{"compound": "ordered ScIn0.8Ga0.2", "space_group": "P4/mmm", "system": "(110) surface plane, 9.0 Å film", "method": "LDA", "work function [eV]": 3.55}